formula & space group & system & functional & remark & effective mass of electrons [m0] \\
\hline
HfCs$_2$Br$_5$I & I4mm & +2% equibiaxial strain in (110) & DFT (PBEsol) & doubtful & 1.41 \\
Al$_5$ScIn$_2$N$_8$ & Cm & - & r2SCAN meta-GGA & - & 0.28 \\
W$_3$S$_2$Se$_2$Te$_2$ & P3m1 & pressurized to 1 GPa & TASK & - & 0.61 \\
LiAuAl2Se4 & I-42m & - & HSE06 hybrid DFT & - & 0.21 \\